Simulation summary

| crystal | case | method | remark | mean Cl-Si ICOHP (added Cl bonded to 1 Si) [eV] | mean Cl-Si bond order ICOBI (added Cl bonded to 1 Si) |
|---|---|---|---|---|---|
| 4H-SiC(0001) with each top Si singly capped by H, 12.2 H per nm² of which are replaced by Cl | 0.98 nm² cell | r²SCAN+rVV10 | a rebuilt layer, which a real surface needn't reach; from a provisional projection; on the hexagonally stacked one of this polytype's two terraces | -8.02 | 0.93 |